Relaxed structures from a DFT study of interstitial O near the interface of monoclinic HfO2(001) on amorphous SiO2

They can include metastable forms and reference structures, such as a clean host or a free molecule. Learned potentials proposed many of the starting structures, and made any amorphous part.

A periodic cell (Hf50O179Si39, charge -1, net moment 1 μB), relaxed in HSE06:
268
Lattice="11.4649 0 0 0.1224 11.5557 0 0 0 26.6217" pbc="T T T"
O 2.95 8.536 0.012
O 10.554 1.803 0.055
O 8.003 8.864 0.116
O 1.278 6.672 0.17
O 3.457 11.224 0.176
O 6.146 3.965 0.286
O 0.647 9.239 0.489
O 7.503 0.263 0.628
O 2.816 2.393 0.603
O 9.596 5.234 0.551
O 5.518 6.97 0.648
Hf 5.738 11.368 0.732
Hf 3.613 6.644 0.772
Hf 10.04 8.968 0.968
Hf 0.843 2.143 1.166
Hf 7.725 4.408 1.241
Hf 9.191 0.763 1.394
Hf 4.726 3.079 1.402
Hf 0.154 5.527 1.549
Hf 2.453 10.025 1.528
Hf 6.849 7.93 1.648
O 1.236 0.253 1.812
O 8.356 2.646 1.83
O 3.671 4.883 1.794
O 5.876 9.646 1.908
O 10.667 7.305 1.993
O 7.752 6.114 2.447
O 10.154 10.633 2.394
O 5.546 1.399 2.461
O 0.927 3.73 2.496
O 3.3 8.289 2.537
O 10.851 1.687 2.725
O 8.642 8.61 2.709
O 6.344 3.973 2.837
O 1.645 6.207 2.834
O 3.884 10.903 2.818
O 10.35 5.067 3.213
O 8.191 0.511 3.289
O 3.565 2.792 3.26
O 1.265 9.677 3.262
O 5.897 7.509 3.451
Hf 0.373 11.502 3.644
Hf 7.171 2.232 3.697
Hf 2.643 4.575 3.667
Hf 9.52 6.909 3.688
Hf 4.852 9.279 3.734
Hf 4.001 0.994 4.058
Hf 10.887 3.303 4.119
Hf 1.788 7.877 4.096
Hf 8.686 10.249 4.087
Hf 6.332 5.638 4.162
O 1.962 0.729 4.434
O 8.89 2.993 4.514
O 4.34 5.332 4.497
O 6.673 9.974 4.465
O 11.237 7.516 4.561
O 10.56 10.502 5.046
O 5.892 1.266 5.08
O 1.321 3.585 5.084
O 8.232 5.885 5.105
O 3.654 8.196 5.149
O 11.171 1.419 5.333
O 6.628 3.729 5.393
O 2.084 6.027 5.412
O 8.968 8.336 5.37
O 4.402 10.663 5.363
O 3.617 1.992 5.928
O 10.522 4.347 5.94
O 1.381 8.926 5.907
O 8.3 11.254 5.923
O 5.973 6.566 6.039
Hf 1.607 1.699 6.276
Hf 8.511 4.015 6.328
Hf 10.872 8.584 6.324
Hf 6.301 10.921 6.293
Hf 3.944 6.316 6.363
Hf 9.92 0.378 6.698
Hf 5.339 2.712 6.724
Hf 3.115 9.612 6.732
Hf 0.786 5.027 6.766
Hf 7.715 7.311 6.776
O 2.147 11.404 7.049
O 8.989 2.197 7.139
O 4.385 4.497 7.149
O 6.734 9.086 7.113
O 11.325 6.817 7.232
O 10.891 10.243 7.643
O 6.223 1.01 7.679
O 1.662 3.324 7.707
O 8.581 5.623 7.756
O 4.011 7.926 7.763
O 0.117 1.256 7.949
O 4.798 10.483 7.939
O 7.039 3.587 7.994
O 2.46 5.886 8.036
O 9.367 8.159 8.036
O 8.836 0.044 8.516
O 2.011 9.264 8.501
O 4.297 2.402 8.553
O 11.16 4.671 8.61
O 6.675 7 8.676
Hf 7.923 1.833 8.897
Hf 5.678 8.773 8.935
Hf 1.097 11.075 8.87
Hf 3.33 4.177 8.964
Hf 10.241 6.477 9.055
Hf 4.712 0.562 9.286
Hf 0.165 2.862 9.364
Hf 7.108 5.172 9.417
Hf 2.492 7.523 9.444
Hf 9.38 9.798 9.354
O 2.713 0.225 9.671
O 7.396 9.507 9.739
O 9.646 2.398 9.88
O 5.1 4.875 9.858
O 0.527 7.079 9.923
O 11.254 10.101 10.207
O 6.593 0.814 10.266
O 2.021 3.153 10.302
O 8.965 5.337 10.374
O 4.424 7.711 10.389
O 0.469 0.961 10.545
O 7.341 3.261 10.527
O 5.145 10.202 10.517
O 2.83 5.575 10.627
O 9.69 7.882 10.74
O 4.322 1.587 11.076
O 2.11 8.82 11.098
O 8.969 10.933 11.138
O 11.254 3.847 11.251
Hf 2.321 1.191 11.52
O 6.719 6.104 11.519
Hf 9.216 3.604 11.576
Hf 4.711 5.911 11.61
Hf 7.062 10.444 11.605
Hf 0.106 8.242 11.703
Hf 6.131 2.181 11.79
Hf 10.749 11.521 11.83
Hf 3.843 9.458 11.893
Hf 1.549 4.579 12.022
Hf 8.399 7.019 12.396
O 7.518 8.748 12.389
O 3.011 11.124 12.356
O 5.004 3.845 12.461
O 1.449 6.867 12.564
O 11.015 9.829 12.716
O 9.627 1.632 12.818
O 2.539 2.881 12.838
O 7.199 0.662 12.894
O 7.61 3.063 13.037
O 3.992 7.719 13.009
O 9.34 4.941 13.062
O 5.454 10.511 13.088
O 0.684 0.651 13.15
O 3.28 5.399 13.247
O 10.472 7.066 13.199
Si 3.997 3.106 13.522
O 4.777 1.605 13.612
O 0.464 4.774 13.648
Si 2.702 6.885 13.58
Si 8.236 1.702 13.661
Si 10.571 5.565 13.928
Si 5.037 0.055 14.239
O 1.582 9.822 14.28
O 8.035 6.914 14.378
Si 0.819 11.287 14.468
O 3.902 3.59 15.009
O 2.272 7.406 15.057
O 10.787 11.046 15.086
O 3.923 11.059 15.075
O 8.163 1.705 15.287
O 6.128 0.259 15.401
O 10.349 5.325 15.519
O 9.009 9.107 15.458
Si 1.61 8.806 15.551
O 1.514 0.411 15.709
Si 8.243 7.696 15.752
O 11.544 8.694 16.038
Si 10.339 9.795 16.022
Si 6.848 1.417 16.253
Si 2.899 11.132 16.301
O 5.94 2.761 16.424
O 6.824 8.017 16.429
Si 4.556 3.616 16.467
O 2.478 9.599 16.676
O 4.758 5.178 16.8
Si 10.256 5.84 17.045
O 9.07 6.933 16.953
O 3.41 2.994 17.406
O 0.225 6.467 17.461
O 10.079 10.317 17.513
O 3.367 0.35 17.569
O 4.62 7.76 17.637
O 7.131 0.86 17.738
Si 6.096 8.441 17.787
O 6.202 10.032 17.936
Si 4.265 6.207 17.951
O 9.986 4.736 18.241
O 2.693 6.073 18.203
Si 3 1.74 18.324
O 1.424 1.737 18.665
Si 1.211 6.365 18.73
Si 6.904 11.213 18.807
Si 9.938 10.634 19.078
O 5.108 5.757 19.248
O 6.723 7.831 19.159
O 10.652 0.421 19.387
O 8.358 10.782 19.423
O 3.914 1.868 19.609
O 1.17 7.739 19.552
Si 10.713 4.432 19.692
O 0.694 5.159 19.668
Si 0.301 1.499 19.81
O 10.625 9.44 19.944
O 10.951 2.872 19.993
O 5.824 11.539 19.956
Si 6.226 6.59 20.057
O 7.498 5.67 20.376
O 1.708 10.12 20.395
Si 0.607 8.92 20.463
Si 4.795 1.136 20.741
O 9.884 5.009 20.959
O 6.133 2.079 21.062
O 1.082 0.997 21.162
O 5.502 7.045 21.442
O 3.717 11.476 21.411
Si 2.068 11.224 21.529
Si 8.429 5.203 21.609
O 5.325 4.448 21.854
O 0.493 8.445 22.01
O 3.9 1.838 22.097
Si 6.339 3.211 22.179
O 7.848 3.799 22.207
Si 5.045 5.907 22.502
O 8.368 6.341 22.772
O 3.521 6.041 22.975
O 1.634 10.578 22.963
Si 0.711 9.275 23.384
O 5.851 2.541 23.596
Si 4.242 2.284 23.669
O 5.974 6.005 23.816
Si 7.393 6.709 24.031
O 10.741 9.703 23.962
O 3.552 3.659 24.085
O 1.441 5.118 24.208
O 10.384 0.628 24.322
O 11.445 2.928 24.348
Si 3.037 5.179 24.272
O 7.188 8.28 24.253
O 3.534 1.148 24.532
O 8.335 10.527 24.546
O 1.355 8.366 24.555
O 10.447 5.307 24.727
Si 9.895 10.769 24.818
Si 0.27 4.379 24.997
Si 11.315 1.58 25.209
Si 7.343 9.493 25.321
O 8.033 6.088 25.391
O 3.569 5.785 25.637
O 5.982 10.205 25.737
O 1.313 1.175 25.816
Si 9.602 6.14 25.806
O 10.177 7.608 26.029
Si 3.219 1.161 26.141
Si 1.428 8.159 26.158
O 10.053 10.73 26.433
O 4.874 1.557 26.554
O 0.544 4.107 26.594

A periodic cell (Hf50O179Si39, charge -2), relaxed in HSE06:
268
Lattice="11.4649 0 0 0.1224 11.5557 0 0 0 26.6217" pbc="T T T"
O 2.956 8.56 0.02
O 10.551 1.834 0.056
O 8.016 8.871 0.12
O 1.284 6.696 0.19
O 3.468 11.245 0.18
O 6.143 3.989 0.294
O 0.653 9.254 0.48
O 7.513 0.271 0.635
O 2.829 2.401 0.608
O 9.609 5.244 0.561
O 5.532 6.979 0.661
Hf 5.752 11.365 0.702
Hf 3.621 6.664 0.765
Hf 10.051 8.982 0.961
Hf 0.853 2.157 1.153
Hf 7.729 4.426 1.235
Hf 9.203 0.779 1.386
Hf 4.731 3.09 1.403
Hf 0.162 5.542 1.544
Hf 2.458 10.046 1.52
Hf 6.859 7.948 1.648
O 1.236 0.265 1.813
O 8.353 2.661 1.829
O 3.667 4.897 1.79
O 5.875 9.66 1.908
O 10.673 7.322 1.999
O 7.761 6.13 2.449
O 10.161 10.648 2.399
O 5.551 1.414 2.48
O 0.933 3.746 2.495
O 3.304 8.307 2.543
O 10.857 1.703 2.724
O 8.649 8.627 2.714
O 6.351 3.991 2.84
O 1.643 6.222 2.845
O 3.879 10.915 2.829
O 10.357 5.082 3.219
O 8.202 0.527 3.294
O 3.569 2.807 3.267
O 1.265 9.69 3.262
O 5.907 7.526 3.458
Hf 0.376 11.515 3.639
Hf 7.174 2.243 3.691
Hf 2.647 4.589 3.661
Hf 9.525 6.923 3.685
Hf 4.853 9.292 3.732
Hf 4.01 1.007 4.056
Hf 10.893 3.317 4.113
Hf 1.791 7.893 4.093
Hf 8.692 10.265 4.083
Hf 6.337 5.653 4.159
O 1.966 0.744 4.434
O 8.895 3.008 4.513
O 4.344 5.349 4.495
O 6.677 9.991 4.464
O 11.241 7.529 4.566
O 10.563 10.513 5.049
O 5.898 1.277 5.088
O 1.324 3.597 5.084
O 8.235 5.896 5.106
O 3.657 8.207 5.152
O 11.173 1.43 5.335
O 6.63 3.74 5.394
O 2.087 6.038 5.417
O 8.971 8.347 5.374
O 4.406 10.673 5.367
O 3.621 2 5.931
O 10.526 4.356 5.943
O 1.384 8.937 5.911
O 8.304 11.261 5.927
O 5.976 6.574 6.042
Hf 1.611 1.707 6.273
Hf 8.515 4.023 6.324
Hf 10.874 8.593 6.325
Hf 6.305 10.93 6.292
Hf 3.946 6.326 6.361
Hf 9.924 0.386 6.697
Hf 5.344 2.72 6.722
Hf 3.118 9.621 6.732
Hf 0.79 5.036 6.765
Hf 7.718 7.319 6.774
O 2.147 11.412 7.049
O 8.988 2.204 7.137
O 4.385 4.505 7.147
O 6.736 9.094 7.114
O 11.327 6.826 7.234
O 10.893 10.251 7.646
O 6.225 1.017 7.681
O 1.665 3.332 7.707
O 8.582 5.632 7.755
O 4.012 7.934 7.764
O 4.8 10.491 7.941
O 0.118 1.263 7.952
O 7.041 3.595 7.992
O 2.462 5.894 8.038
O 9.368 8.167 8.04
O 8.838 0.05 8.518
O 2.015 9.273 8.506
O 4.302 2.411 8.553
O 11.164 4.678 8.611
O 6.677 7.008 8.678
Hf 7.921 1.838 8.895
Hf 5.68 8.78 8.935
Hf 1.096 11.083 8.871
Hf 3.332 4.185 8.963
Hf 10.241 6.482 9.056
Hf 4.711 0.569 9.285
Hf 0.167 2.869 9.364
Hf 7.11 5.178 9.415
Hf 2.493 7.529 9.446
Hf 9.382 9.805 9.357
O 2.711 0.237 9.667
O 7.397 9.514 9.74
O 9.647 2.403 9.874
O 5.101 4.881 9.856
O 0.529 7.081 9.925
O 11.256 10.108 10.209
O 6.591 0.817 10.264
O 2.023 3.159 10.3
O 8.966 5.334 10.364
O 4.426 7.716 10.389
O 7.338 3.263 10.522
O 5.143 10.206 10.516
O 0.468 0.967 10.552
O 2.832 5.581 10.628
O 9.692 7.881 10.742
O 4.319 1.59 11.073
O 2.11 8.817 11.102
O 8.969 10.936 11.141
O 11.255 3.847 11.249
Hf 2.32 1.196 11.523
O 6.72 6.105 11.518
Hf 9.213 3.601 11.571
Hf 4.712 5.912 11.612
Hf 7.061 10.449 11.608
Hf 0.104 8.237 11.711
Hf 6.128 2.183 11.791
Hf 10.751 11.521 11.84
Hf 3.846 9.458 11.896
Hf 1.55 4.582 12.022
O 3.001 11.122 12.345
Hf 8.393 7.019 12.41
O 7.514 8.751 12.39
O 5.001 3.85 12.458
O 1.449 6.866 12.569
O 11.003 9.822 12.713
O 9.624 1.636 12.816
O 2.538 2.885 12.836
O 7.2 0.668 12.886
O 7.608 3.067 13.03
O 9.339 4.939 13.048
O 3.995 7.715 13.005
O 5.447 10.52 13.083
O 0.676 0.637 13.165
O 3.279 5.398 13.244
O 10.468 7.06 13.207
Si 3.997 3.113 13.527
O 4.776 1.611 13.603
O 0.463 4.771 13.644
Si 2.704 6.884 13.585
Si 8.232 1.708 13.663
Si 10.565 5.553 13.93
Si 5.031 0.061 14.242
O 1.575 9.807 14.28
O 8.015 6.889 14.376
Si 0.814 11.272 14.485
O 3.898 3.599 15.01
O 2.283 7.402 15.061
O 10.782 11.018 15.098
O 3.909 11.075 15.065
O 8.155 1.716 15.282
O 6.131 0.265 15.387
O 9.033 9.051 15.431
O 10.326 5.283 15.509
Si 1.622 8.803 15.564
O 1.506 0.397 15.722
Si 8.239 7.665 15.759
Si 10.336 9.762 16.034
O 0.098 8.682 16.061
Si 6.841 1.421 16.259
Si 2.906 11.14 16.317
O 5.925 2.764 16.412
O 6.829 8.007 16.433
Si 4.536 3.61 16.483
O 2.5 9.598 16.673
O 4.735 5.174 16.814
O 9.063 6.885 16.949
Si 10.244 5.784 17.045
O 3.383 2.981 17.396
O 0.223 6.398 17.438
O 10.027 10.261 17.515
O 3.388 0.358 17.568
O 4.624 7.758 17.63
O 7.136 0.86 17.726
Si 6.096 8.45 17.791
O 6.207 10.037 17.91
Si 4.259 6.213 17.967
O 9.971 4.677 18.232
O 2.685 6.095 18.226
Si 3.004 1.735 18.357
O 1.414 1.696 18.647
Si 1.183 6.312 18.734
Si 6.859 11.234 18.823
Si 9.889 10.6 19.084
O 6.727 7.832 19.157
O 5.112 5.766 19.255
O 10.646 0.364 19.352
O 8.32 10.786 19.424
O 3.911 1.909 19.625
O 0.694 5.066 19.633
O 1.047 7.658 19.578
Si 10.704 4.356 19.685
Si 0.304 1.428 19.804
O 5.654 0.014 19.92
O 10.933 2.799 19.986
O 10.528 9.383 19.953
Si 6.242 6.589 20.061
O 7.52 5.671 20.359
O 1.612 10.046 20.351
Si 0.517 8.873 20.471
Si 4.666 1.099 20.835
O 9.882 4.954 20.947
O 1.076 0.911 21.136
O 6.119 1.979 21.119
O 3.704 11.355 21.221
Si 2.14 11.146 21.445
O 5.533 7.044 21.453
Si 8.42 5.144 21.594
O 5.375 4.454 21.836
O 0.417 8.409 22.027
O 3.893 1.982 22.115
Si 6.314 3.149 22.184
O 7.84 3.744 22.175
Si 5.067 5.888 22.494
O 8.368 6.278 22.776
O 1.689 10.509 22.907
O 3.537 6.027 22.955
Si 0.734 9.267 23.364
Si 4.222 2.333 23.622
O 5.85 2.593 23.654
O 5.965 6.013 23.834
Si 7.4 6.679 24.025
O 10.79 9.732 23.996
O 3.559 3.687 24.202
O 1.448 5.162 24.214
O 7.235 8.258 24.249
O 10.371 0.659 24.33
O 11.456 2.952 24.346
Si 3.051 5.201 24.272
O 3.55 1.188 24.545
O 8.359 10.519 24.547
O 1.365 8.351 24.551
O 10.456 5.319 24.735
Si 9.915 10.786 24.82
Si 0.288 4.402 24.991
Si 11.316 1.606 25.204
Si 7.367 9.479 25.306
O 8.036 6.077 25.404
O 3.564 5.875 25.622
O 6.005 10.189 25.728
O 1.302 1.194 25.827
Si 9.605 6.145 25.81
O 10.178 7.614 26.037
Si 3.249 1.185 26.13
Si 1.439 8.173 26.149
O 10.058 10.756 26.444
O 4.899 1.566 26.583
O 0.56 4.127 26.593

A periodic cell (Hf50O179Si39, charge +2), relaxed in HSE06:
268
Lattice="11.4649 0 0 0.1224 11.5557 0 0 0 26.6217" pbc="T T T"
O 10.524 1.874 0.122
O 0.583 4.105 0.055
O 2.913 8.661 0.103
O 7.973 8.843 0.097
O 3.471 11.34 0.1
O 1.219 6.764 0.22
O 6.181 4.157 0.307
O 2.819 2.311 0.523
O 9.674 5.319 0.519
O 0.622 9.331 0.518
O 7.481 0.27 0.63
Hf 5.721 11.407 0.629
O 5.482 7.013 0.774
Hf 3.568 6.79 0.937
Hf 10.028 9.032 0.963
Hf 0.816 2.248 1.219
Hf 7.786 4.503 1.233
Hf 9.155 0.805 1.401
Hf 4.745 3.202 1.369
Hf 0.155 5.605 1.573
Hf 2.428 10.112 1.557
Hf 6.841 8.019 1.658
O 1.216 0.326 1.796
O 8.327 2.7 1.819
O 3.626 4.91 1.769
O 5.85 9.744 1.879
O 10.655 7.373 2.014
O 5.487 1.471 2.364
O 10.154 10.706 2.42
O 0.924 3.793 2.547
O 7.769 6.184 2.456
O 3.296 8.365 2.586
O 10.844 1.761 2.743
O 8.633 8.687 2.715
O 6.324 4.041 2.819
O 1.683 6.285 2.844
O 3.861 10.97 2.813
O 3.556 2.857 3.24
O 10.343 5.128 3.229
O 8.166 0.569 3.29
O 1.271 9.745 3.305
O 5.917 7.597 3.495
Hf 0.224 0.003 3.647
Hf 7.15 2.294 3.659
Hf 2.634 4.621 3.681
Hf 9.506 6.977 3.688
Hf 4.845 9.349 3.74
Hf 3.981 1.061 4.022
Hf 10.867 3.361 4.137
Hf 6.331 5.701 4.145
Hf 1.779 7.935 4.138
Hf 8.681 10.31 4.087
O 1.948 0.795 4.427
O 8.863 3.05 4.505
O 4.333 5.408 4.474
O 6.664 10.05 4.455
O 11.235 7.573 4.583
O 5.868 1.314 5.04
O 1.309 3.626 5.111
O 8.221 5.934 5.111
O 10.56 10.543 5.07
O 3.653 8.245 5.178
O 11.156 1.465 5.337
O 6.603 3.776 5.377
O 2.072 6.061 5.428
O 8.95 8.385 5.37
O 4.378 10.698 5.38
O 3.605 2.02 5.936
O 8.291 11.297 5.932
O 10.502 4.388 5.963
O 1.387 8.922 6.01
O 5.967 6.583 6.056
Hf 1.601 1.724 6.268
Hf 8.484 4.064 6.313
Hf 3.949 6.357 6.345
Hf 10.853 8.622 6.334
Hf 6.294 10.966 6.277
Hf 9.912 0.428 6.693
Hf 5.335 2.747 6.694
Hf 0.771 5.052 6.764
Hf 7.705 7.355 6.764
Hf 3.132 9.647 6.764
O 2.101 11.398 7.05
O 8.976 2.248 7.133
O 4.344 4.518 7.132
O 6.694 9.116 7.102
O 11.315 6.843 7.25
O 6.215 1.049 7.664
O 1.656 3.353 7.719
O 10.89 10.282 7.676
O 8.564 5.668 7.762
O 3.994 7.935 7.79
O 0.103 1.294 7.949
O 7.018 3.635 7.98
O 9.359 8.203 8.02
O 4.785 10.518 7.954
O 2.441 5.912 8.05
O 8.837 0.104 8.509
O 4.332 2.444 8.571
O 11.174 4.706 8.654
O 6.659 7.044 8.703
O 2.093 9.309 8.726
Hf 7.907 1.882 8.878
Hf 3.317 4.161 8.931
Hf 5.672 8.807 8.927
Hf 1.083 11.107 8.873
Hf 10.226 6.504 9.039
Hf 4.71 0.594 9.275
Hf 9.376 9.857 9.313
Hf 0.148 2.867 9.357
Hf 7.096 5.201 9.396
Hf 2.464 7.445 9.411
O 2.7 0.342 9.599
O 7.396 9.597 9.685
O 9.629 2.431 9.887
O 5.055 4.922 9.856
O 0.483 7.17 9.968
O 6.589 0.862 10.264
O 2.039 3.098 10.296
O 11.264 10.085 10.251
O 8.951 5.363 10.358
O 0.457 0.962 10.538
O 7.312 3.306 10.52
O 4.346 7.762 10.457
O 5.176 10.229 10.522
O 2.748 5.567 10.646
O 9.566 7.948 10.714
O 4.32 1.536 11.129
O 8.98 10.993 11.102
O 11.272 3.759 11.308
Hf 2.323 1.132 11.503
O 6.68 6.093 11.529
O 2.078 8.461 11.549
Hf 9.201 3.649 11.57
Hf 4.697 5.896 11.612
Hf 7.095 10.528 11.554
Hf 11.308 8.395 11.691
Hf 6.125 2.224 11.793
Hf 10.598 0.083 11.86
Hf 1.603 4.431 11.966
Hf 4.076 9.444 12.004
O 2.871 10.897 12.095
O 7.374 8.776 12.324
Hf 8.296 7.066 12.394
O 4.933 3.849 12.503
O 1.64 7.472 12.502
O 10.877 9.943 12.761
O 7.198 0.716 12.887
O 9.624 1.684 12.856
O 2.526 2.814 12.885
O 7.613 3.12 13.029
O 9.411 5.019 13.004
O 4.159 7.7 13.133
O 5.442 10.559 13.104
O 0.718 0.637 13.159
O 3.167 5.473 13.188
O 10.4 7.234 13.178
O 0.598 5.281 13.419
Si 3.984 3.05 13.586
O 4.787 1.591 13.653
Si 8.22 1.758 13.685
Si 2.821 6.964 13.671
Si 10.589 5.726 13.864
Si 5.051 0.065 14.311
O 8.007 6.928 14.342
O 1.549 9.823 14.298
Si 0.797 11.288 14.503
O 3.854 3.567 15.056
O 2.262 7.411 15.094
O 10.77 11.032 15.119
O 3.893 11.064 15.063
O 8.136 1.747 15.298
O 6.158 0.227 15.438
O 10.456 5.337 15.42
O 8.973 9.073 15.523
Si 1.58 8.821 15.584
O 1.504 0.428 15.723
Si 8.215 7.645 15.765
O 11.516 8.645 16.025
Si 10.323 9.767 16.049
Si 6.86 1.401 16.302
Si 2.885 11.149 16.325
O 6.779 7.872 16.428
O 5.902 2.711 16.467
Si 4.528 3.59 16.528
O 2.456 9.616 16.69
O 4.718 5.162 16.803
O 9.045 6.807 16.892
Si 10.245 5.734 16.991
O 3.419 2.984 17.515
O 0.166 6.386 17.502
O 10.145 10.296 17.537
O 3.401 0.364 17.563
O 7.205 0.792 17.748
O 4.585 7.722 17.655
Si 6.088 8.338 17.798
O 6.313 9.925 17.874
Si 4.204 6.175 17.971
O 9.923 4.55 18.085
O 2.629 6.059 18.197
Si 3.013 1.702 18.409
O 1.445 1.677 18.753
Si 1.135 6.064 18.755
Si 7.02 11.081 18.762
Si 10.033 10.481 19.128
O 6.683 7.718 19.179
O 5.011 5.683 19.27
O 0.703 4.656 19.401
O 8.439 10.65 19.429
Si 10.628 4.172 19.542
O 10.775 0.191 19.568
O 3.965 1.755 19.691
Si 0.324 1.39 19.901
O 10.751 2.623 19.921
O 0.867 7.102 19.936
O 10.704 9.208 19.88
O 5.911 11.386 19.891
Si 6.185 6.458 20.057
O 2.032 9.25 20.092
O 1.907 10.658 20.208
O 7.425 5.476 20.299
Si 0.578 8.553 20.503
Si 4.852 0.864 20.7
O 9.843 4.851 20.794
O 1.163 1.148 21.303
O 5.941 1.798 21.416
Si 8.406 5.03 21.501
O 5.521 6.863 21.483
Si 2.262 11.428 21.635
O 3.739 0.184 21.697
O 5.283 4.232 21.976
O 7.82 3.635 22.141
O 0.443 8.486 22.105
Si 6.317 3.043 22.345
Si 5.096 5.733 22.559
O 8.397 6.208 22.642
O 1.772 10.581 22.934
O 3.609 5.855 23.113
Si 0.774 9.361 23.406
O 6.088 5.854 23.829
O 6.083 2.462 23.854
Si 7.485 6.619 23.936
O 10.853 9.895 24.01
O 7.205 8.181 24.214
O 10.131 0.757 24.361
O 11.27 3.018 24.423
O 1.772 4.669 24.353
Si 3.276 5.178 24.549
O 8.325 10.435 24.504
O 3.548 1.445 24.587
O 1.386 8.448 24.595
O 10.794 5.54 24.766
Si 9.838 10.817 24.825
Si 4.845 2.43 24.869
O 4.201 3.897 24.927
Si 0.395 4.38 25.063
Si 11.116 1.656 25.218
O 8.217 6.039 25.265
Si 7.325 9.411 25.267
O 1.152 1.11 25.696
O 3.484 6.213 25.715
O 5.987 10.185 25.695
Si 9.74 6.23 25.764
Si 2.795 1.114 25.982
O 10.191 7.738 26.017
Si 1.415 8.242 26.189
O 5.244 1.828 26.348
O 9.993 10.803 26.449
